Computed values

NaPH₂ (P2₁/m); r2SCAN+rVV10; volume: 15 Å3/atom
Hf₂SeBr₅ (Cm); rev-vdW-DF2; volume: 29 Å3/atom
La₂AcNpO₈ (P2₁/m); r2SCAN; volume: 17 Å3/atom
ZnGa3As4 (P-43m); r2SCAN; volume: 23 Å3/atom